Simulation summary

ordered HgGe$_{0.5}$Si$_{0.5}$As$_2$ [No. 82], substitutional Ga on the Hg site ($\mathrm{Ga_{Hg}}$) (site 1 of 2), 1 in 8 by DFT-r2SCAN -> lattice constant a 5.931 Å, lattice constant c 11.22 Å, mean distance from the doped site to its 4 nearest neighbours 2.520 Å, change in volume per atom -0.476 %
Ag1 In5 S4 Se4 [No. 111], substitutional N on the Se site ($\mathrm{N_{Se}}$), 1 in 8 by DFT (LDA) (remark: doubtful: the moment doesn't fit the electron count, so bands are partly filled on this k-mesh) -> net spin moment of the cell 0.888 μB, largest spin moment on one atom 0.534 μB